Formula  Method  Remark  Activation barrier relative to the adsorbed reactant [eV]
CH₃CHC* → CH₂CHC* + H* on Rh(100)  rev-vdW-DF2  this method missed its lab check  0.53